First-principles data

formula; symmetry; theory; theoretical bandgap energy [eV]
CrRuP; Pnma; DFT-HSE06; 0.31
Tl3Y3NpS8; R-3m, rhombohedral; DFT-HSE06; 1.84
Y2HfO5; P2_1/c, monoclinic; DFT-HSE06; 5.75
C6H16Ag2Br4N2; P2_1/c, monoclinic; DFT-HSE06; 4.06